Calculated properties

non-crystalline La₂Si₂O₇, one H2O molecule, at one cell's bottleneck, in a ring of 2 La, 3 Si and 5 O atoms, centred 1.29 Å from the nearest atom of the undisturbed glass, closest contact H to O 1.82 Å, at the transition state by r2SCAN+rVV10 (remark: a learned potential made the glass; bonds of the glass change; for the intact gas, which may also react with the glass; a lower path may be missing) => Bader charge q_mol of the molecule -0.05 e, bond length (maximum over the molecule's bonds) 0.988 Å, maximum host-atom displacement 1.35 Å, glass-network distortion energy ΔE_dist 0.96 eV
glassy SiO_x at x = 1.5 (Si₄₄O₆₆ structural model), one NH3 molecule, at rest in the lowest-energy site of one cell, centered 2.34 Å from the nearest atom of the pristine glass, shortest contact N–Si 2.04 Å by r2SCAN+rVV10 (remark: the glass is a bond-switching model) => Bader charge q_mol of the molecule 0.04 e, bond length (maximum over the molecule's bonds) 1.025 Å, maximum host-atom displacement 0.25 Å, glass-network distortion energy ΔE_dist 0.69 eV
amorphous Na2Si2O5, one N2 molecule, at one cell's bottleneck, in a ring of 2 Na, 4 Si and 6 O atoms, centred 2.23 Å from the nearest atom of the undisturbed glass, closest contact N to Na 2.44 Å, at the transition state by r2SCAN+rVV10 (remark: a learned potential made the glass) => Bader charge q_mol of the molecule -0.08 e, molecular bond length 1.112 Å, maximum host-atom displacement 0.47 Å, glass-network distortion energy ΔE_dist 0.59 eV
non-crystalline Sc₂O₃, one N2 molecule, at rest in the lowest-energy site of one cell, centered 2.19 Å from the nearest atom of the pristine glass, shortest contact N–O 2.36 Å by r2SCAN+rVV10 (remark: a learned potential made the glass; bonds of the glass change; for the intact gas, which may also react with the glass) => Bader charge q_mol of the molecule -0.19 e, molecular bond length 1.119 Å, maximum host-atom displacement 1.05 Å, glass-network distortion energy ΔE_dist 0.46 eV, residual strain energy after gas removal 0.08 eV
non-crystalline GeSe₂, one H2 molecule, at rest in the lowest-energy site of one cell, centered 3.24 Å from the nearest atom of the pristine glass, shortest contact H–Se 3.01 Å by r2SCAN+rVV10 (remark: a learned potential made the glass) => Bader charge q_mol of the molecule -0.02 e, molecular bond length 0.749 Å, maximum host-atom displacement 0.06 Å, glass-network distortion energy ΔE_dist 0.00 eV
OSG network (SiCOH) of composition Si₂₂C₂₂O₃₃H₆₆ with as many CH3 groups as silicon atoms, one NO molecule, at rest in the lowest-energy site of one cell, centered 2.64 Å from the nearest atom of the pristine glass, shortest contact N–H 2.49 Å by r2SCAN+rVV10 (remark: the glass is a bond-switching model; the search can miss sites where the gas takes an electron or reacts) => Bader charge q_mol of the molecule -0.02 e, ratio of the molecule's spin magnetic moment to its gas-phase value 0.99, molecular bond length 1.166 Å, maximum host-atom displacement 0.98 Å, glass-network distortion energy ΔE_dist 0.01 eV
borosilicate glass with four B to 15 Si (modelled as Si30B8O72), one HF molecule, at one cell's bottleneck, in a ring of 8 Si, 2 B and 10 O atoms, centred 2.1 Å from the nearest atom of the undisturbed glass, closest contact H to O 1.46 Å, at the transition state by r2SCAN+rVV10 (remark: the glass is a bond-switching model) => Bader charge q_mol of the molecule -0.05 e, molecular bond length 0.957 Å, maximum host-atom displacement 0.32 Å, glass-network distortion energy ΔE_dist 0.32 eV
non-crystalline As₂Se₃, one NH3 molecule, at the saddle point of the hop through one cell's limiting aperture, centered 1.48 Å from the closest atom of the undeformed glass, nearest contact H–Se 2.31 Å by r2SCAN+rVV10 (remark: a learned potential made the glass; one of the path's saddles is unconfirmed, so the barrier may be too low; a lower path may be missing) => Bader charge q_mol of the molecule -0.02 e, bond length (maximum over the molecule's bonds) 1.022 Å, maximum host-atom displacement 1.89 Å, glass-network distortion energy ΔE_dist 0.67 eV
a-SiBCN containing 8 at.% H (Si₂₈B₂₄N₅₄C₈H₁₀ cell), one NO molecule, at rest in the lowest-energy site of one cell, centered 2.62 Å from the nearest atom of the pristine glass, shortest contact O–H 2.24 Å by r2SCAN+rVV10 (remark: the glass is a bond-switching model; the search can miss sites where the gas takes an electron or reacts; for the intact gas, which may also react with the glass; a structure isn't fully relaxed; another electronic state may be lower) => Bader charge q_mol of the molecule -0.28 e, ratio of the molecule's spin magnetic moment to its gas-phase value 1.23, molecular bond length 1.197 Å, maximum host-atom displacement 0.15 Å, glass-network distortion energy ΔE_dist 0.09 eV